Computed values

## La8Si3Te4S [R-3m]
r2SCAN+rVV10 results
cell volume per atom: 31.6 Å³/atom

## DyNiO3 [Pnma]
r2SCAN+U results
ΔEf: -2.54 eV/atom